According to RPBE, the H2Se adsorption complex on clean W(110) (intact molecule, surface coverage 0.88 nm^-2) (remark: at best metastable, as a reacted form is lower in r2SCAN+rVV10) has a shortest Se(adsorbate)-W(surface) bond length of 2.63 Å.